Crystal; Space group; System; Theory; Remark; Result
TaMo3S8; P-6m2, hexagonal; Cl(S) (site 1 of 4), 1 in 24; r2SCAN+D3(BJ); doubtful; density of states within about 0.4 eV of the Fermi energy 0.130 states/eV per atom
InAlO3; R3m, rhombohedral; V(Al)[0], 35-atom cell; DFT (PBE); -; "cell spin magnetic moment 3 Bohr magnetons; maximum site-projected spin moment 0.484 Bohr magnetons"